Computed values

α-cristobalite SiO₂(101) slab bearing 4.9 single silanols (≡Si-OH) per square nanometer of surface, band of the O-H stretch of hydrogen-bonded OH bonded to Si (mixed with the O-H stretch of hydrogen-bonded OH bonded to Hf and Si; one mode per cell) at the reacting site after the step O-HfI3* + H2O → O-HfI2(OH)* + HI (earlier: HfI4 binds at O-H and loses I as HI), lateral cell size 1.6 nm² by PBEsol (remark: not checked against measurements; the product may have lower forms; rough, from few k-points) -> total in-plane IR intensity per cell (both components added) 210 km/mol